Within DFT (r2SCAN), Ge on the As site in Al$_{8}$As$_{7}$Sb (space group F$\bar{4}$3m) (ordered alloy, 24g Wyckoff site, 4-fold Al coordination, average bond length 2.47 Å) is found to have a Bader charge of the Ge atom (defect charge 0) of -2.13 e and a Bader charge of the Ge atom (defect charge -1) of -2.35 e.